orthorhombic CsMg3CdP3 (space group Pmm2, No. 25) | mBEEF | calculated smallest direct gap: 2.058 eV
Ag4In4Se5S3 (space group P1), -2% biaxial strain in the (001) plane | sX-LDA | calculated smallest direct gap: 1.185 eV